{"compound": "Σ5 (310)[001] symmetric tilt coincidence-site-lattice boundary in CsCl-type IrAl with Co occupying the Ir site", "system": "solute replacing Ir at 1.3 Å from the GB plane, coverage of 1 atom per 0.85 nm²", "method": "DFT-r2SCAN", "remark": "not checked against measurements", "solute segregation energy, referenced to a substitutional site in bulk IrAl (negative values favour segregation) [eV]": 0.36}
{"compound": "Cl substituting for Al at the coincidence interface of IrAl(110) with Ta-terminated WC-type TaN(0001)", "system": "solute coverage 1 atom per 1.14 nm², 9:16 coincidence cell, 5.9° rotation, TaN strained -0.4% and -4.2%", "method": "DFT-PBEsol", "remark": "not checked against measurements; an idealized interface, with no sites tried inside the TaN", "minimum segregation energy over all sites, relative to a substitutional site in bulk IrAl (negative if bound) [eV]": -1.96}